With optPBE-vdW, we obtain for YScCu2Te4 (P2/m) a mean atomic volume of 28 Å^3/atom.
With r2SCAN, we obtain for Ag2AsGaO4 (P-3m1) a formation energy per atom of -0.9 eV atom⁻¹.
With r2SCAN, we obtain for CaAg2SiS4 (I222) a lowest q = 0 optical phonon frequency ν_opt (minus sign if imaginary) of 51.76 cm-1, an average high-frequency dielectric constant of 5.949 and an orientationally averaged refractive index in the long-wavelength limit of 2.439.
Calculations on Pb3SnSeTe3 (P4/mmm) with HSE06 yield a calculated smallest direct gap of 0.163 eV.
Calculations on YSc2Cu3O6 (yttrium scandium copper oxide) (C2/m) with HLE17 (remark: doubtful) yield a directional harmonic mean hole mass ⟨1/m_h*⟩⁻¹ of 5.382 m_0.
With PBEsol, we obtain for intermetallic In5Sn (Cmmm) a mean atomic volume of 26 Å^3/atom.
With rVV10, we obtain for HfSeH2 (R-3m) a formation energy per atom of -0.7 eV atom⁻¹.
Calculations on ScZrSnC (scandium zirconium tin carbide) (P-3m1) with HSE06 yield a formation energy per atom of -0.9 eV atom⁻¹.
Calculations on Ge6SiC (R3m) with optB86b-vdW yield a density of states N(E) averaged over approximately E_F ± 0.2 eV of 0.071 states/eV per atom.
With r2SCAN+D3(BJ), we obtain for Cu2ScInW4O16 (C2) a mean atomic volume of 11 Å^3/atom.
With SCAN+rVV10, we obtain for AlGeP (R3m) a calculated smallest direct gap of 1.339 eV.
Calculations on ScHf2Cu3 (P4/mmm) with TM (remark: doubtful: the cell isn't fully relaxed) yield a formation energy per atom of -0.1 eV atom⁻¹.
Calculations on intermetallic Co5In3 (Im-3m) with PBEsol+DMFT yield a calculated E_gap of 0.0 eV.
With r2SCAN, we obtain for Fr5CuO2Po (P4/mmm) (remark: doubtful) a directional harmonic mean hole mass ⟨1/m_h*⟩⁻¹ of 2.282 m_0.
With PBEsol, we obtain for Mg2VN3 (magnesium vanadium nitride) (C2/c) (remark: without LO-TO splitting) a highest optical phonon frequency at Γ of 796 cm-1.
In experiments on ZnSe (wurtzite, P63mc) at ambient pressure, the band gap is 2.8 eV (300 K, direct). Calculations on wurtzite ZnSe (P63mc) (at 2 GPa) with PBE0 yield a calculated smallest direct gap of 3.124 eV.